Simulation summary

rev-vdW-DF2 run on Q³ α-cristobalite SiO2(101) surface (4.9 SiOH nm⁻²), band of the N-C stretch of CH2 bonded to C and N (mixed with the N-C stretch of CH3 bonded to N; one mode per cell) at the reacting site before the step O-Hf(NEtMe)(OH)2* + H2O → O-Hf(OH)3* + HNEtMe (earlier: Hf(NEtMe)4 binds at O-H and loses NEtMe as HNEtMe, then H2O replaces the grafted group's NEtMe with OH, releasing HNEtMe (twice)), 1.6 nm² surface cell (remark: not checked against measurements) finished: out-of-plane IR intensity per cell = 12 km/mol
DD-PBE0 run on H at an interstitial site of a-InGaSnZnO (In:Ga:Sn:Zn = 2:1:1:2), avg. over sites (remark: a learned potential made the glass; not checked against measurements) finished: level depth EC − ε(+1/-1) with charge -1 limited to the hydride form = -0.75 eV
DD-PBE0 run on diffusion of the B interstitial or interstitialcy along the Σ3 (111)[1-10] symmetric tilt grain boundary in diamond-cubic Si, q = 0 (remark: not checked against measurements; a filled level lies in the conduction band, so the defect's own charge may not be the cell's; its electronic state is unsure) finished: migration energy barrier in the [1-10] direction = 0.64 eV, migration energy barrier in the [11-2] direction = 0.64 eV, excess migration barrier over bulk for the easiest direction = 0.25 eV, migration barrier in the easiest direction minus the bulk's, plus the segregation energy = -0.04 eV
PBEsol ΔSCF on HSE06 geometries run on SiO2 on Si3N4, Si atom (bonded to 3 O at 1.65 to 1.70 Å and 1 Si at 2.36 Å; 1.3 Å from the defect's centre; 1.5 Å into the amorphous SiO2 from the interface) at an O vacancy (charge -2; 0.4 Å into the amorphous SiO2 from the interface) in a stack (remark: atoms' shifts narrowly missed their lab check; one small model of the interface; the carrier is trapped on other atoms nearby; the frozen core made Si's shifts 12% too large in test molecules; includes this model's interface dipole) finished: silicon 2p binding energy minus its average over the interior of the amorphous Si3N4 lacking the defect = -0.55 eV, initial-state Si 2p CLS vs. the mean line of the defect-free a-Si3N4 interior = -0.66 eV, core-hole relaxation contribution to the Si 2p chemical shift vs. the defect-free a-Si3N4 interior average = 0.11 eV
rev-vdW-DF2 run on atomic H adsorbed on Ru(0001) precovered with 12.6 Si per nm², 1.59 nm² cell (remark: this method missed its lab check on clean surfaces; an adsorbed state may be short-lived; the layer has a lower arrangement that the search missed; the search may have missed a lower arrangement of the layer; the clean surface's cell may differ in width) finished: adsorption energy penalty vs. the clean surface (positive = weaker binding) = 0.04 eV
HSE06 on r2SCAN geometries run on In-Ga-Zn oxide (amorphous, 2:3:1 metal atomic ratio), In atom (bonded to 6 O at 2.04 to 2.40 Å), non-defective cell, melt-quench realization 3 (remark: such values missed their lab check, which had only other elements; a learned potential made the glass) finished: ¹¹⁵In quadrupolar coupling constant C_Q = 240 MHz
RPBE//rev-vdW-DF2 run on adlayer of NO on Al-terminated D023-ZrAl3(110), supercell area of 1.47 nm² (remark: not checked against measurements; the surface itself rearranges; at best metastable in rev-vdW-DF2) finished: mean adsorption energy per adsorbate at 4.1 per nm² (negative values mean binding) = -2.07 eV, mean adsorption energy per adsorbate at 5.4 per nm² (negative values mean binding) = -1.94 eV, mean adsorption energy per adsorbate at 7.5 per nm² (negative values mean binding) = -1.80 eV
B3LYP-D4/C-PCM with no outer waters run on [Ni(C5H7O2)2(H2O)2](aq), octahedral, triplet, ligand bound by 4 carbonyl O; ligand, in any protonation state: acetylacetonate finished: highest harmonic frequency = 3830 cm⁻¹
HISS run on diamond-cubic Ge in Fd-3m, As on Ge's site next to P on Ge's site, net spin 0 μB at charge +2 and 1 μB at charge +1 (remark: the pair isn't bound at some charges) finished: ΔQ (+2/+1) = 3.27 amu^½ Å, maximum ionic displacement between the +2 and +1 charge states = 0.23 Å
DFT-r2SCAN run on aluminium in Fm-3m, (111) cleavage through a layer of substitutional Y on Al sites, Γ_Y = 3.63 nm⁻² (1 per 4 primitive 2D cells), cell charge q = 0, cleavage between atomic planes spaced by 2.30 Å, pre-cleavage state with Y in the host (remark: estimated from the stress that remains) finished: elongation along the sheet normal = 0.37 Å
r2SCAN+rVV10 run on In/Y co-doped rocksalt AlN with 16.7% In and 16.7% Y on the cation sites, cell and ions relaxed to zero stress, single Al32In8Y8N48 SQS cell finished: unit-cell volume per cation site = 20.57 Å³
r2SCAN molecular dynamics run on aluminium nitride in P63mc, recoil event initiated on the aluminum sublattice, wurtzite phase, 106 eV PKA bonded to 4 N, 192 atoms, T = 0 K, launched ~3° off [000-1] and 69° off the vector to a bonded neighbor, aimed to miss the N atom 3.1 Å ahead by 0.2 Å, one MD run finished: final N_vac(Al) = 1, final N_vac(N) = 0.00, residual misplaced atom count (interstitial, shifted or anti-site) = 2, like-atom replacement count = 1, distance between the initial and final positions of the primary knock-on atom (PKA) = 4.8 Å
PBEsol ΔSCF on r2SCAN+rVV10 geometries run on hydroxylated wurtzite ZnO(0001) (5.6 bridging OH/nm²), surface Zn atom (bonded to 3 O, and to O of the adsorbate; 1.2 Å below the adsorbate-free surface's top heavy atom) beside the adsorbed product of the step O-H* + Ti(OiPr)4 → O-Ti(OiPr)3* + iPrOH, surface concentration Γ = 0.92 nm⁻² (remark: its lab check passed, but had no case like this; the slab has an unscreened polarization field; the slab's own field lowers the top's lines by roughly 0.2 eV against the substrate's; the product may have lower forms) finished: ΔBE(Zn 2p3/2) vs. the substrate peak = 0.16 eV
rev-vdW-DF2 run on carbon-depositing step CHCHCCHC* → CHCHCCH* + C* on the (100) face of rhodium (remark: this method missed its lab check) finished: Ea from the adsorbed reactant = 1.01 eV
DFT-r2SCAN run on amorphous In-Ga-Zn oxide (In:Ga:Zn = 4:1:1), In atom (neighbours O at 2.14, 2.16, 2.16, 2.21, 2.34 and 2.39 Å; nearest metal Zn at 3.07 Å; 2.65 Å from the defect) at interstitial H (charge +1; as a hydroxyl; nearest metals In at 2.5 Å, In at 2.6 Å, In at 2.6 Å, In at 2.7 Å and Ga at 2.8 Å) (remark: such values missed their lab check, which had only other elements; a learned potential made the glass) finished: ¹¹⁵In quadrupolar coupling constant C_Q = 243 MHz, ηQ = 0.50
TASK run on an N dangling bond (backed by two Ga and one Al) with added F near the interface of Si3N4 on the polar faces of Al0.25Ga0.75N, 1.1 Å into the Al0.25Ga0.75N from interface 2, the N face, (000-1), of Al0.25Ga0.75N against Si3N4 (remark: one site in one model; shallow levels aren't counted; a lower structure may be missing; the passivant doesn't stay bonded at the defect; the defect moves or rebonds away from this site; a nearby site is lower; a lower state of another sort isn't counted; its depth differs with its charge) finished: stable defect charge at EF − EV = 0, with EV that of Al0.25Ga0.75N = 0.00 e, thermodynamically stable charge state at EF = E_CBM in Al0.25Ga0.75N = -2 e